compound & case & method & remark & Au 4f initial-state CLS vs. Au_Si (q = -1) [eV] \\
\hline
Si (silicon) & (Si_i + Au_Si) complex, charge -1, atom: Au with 5 Si at 2.29 to 2.58 Å, part of the defect & r²SCAN ΔSCF & such values missed their lab check, which had only other elements; the reference defect: the ground state's spin is unsure; one k-point can split like atoms by about 0.3 eV; the frozen core may make Au's shifts too large & -0.30 \\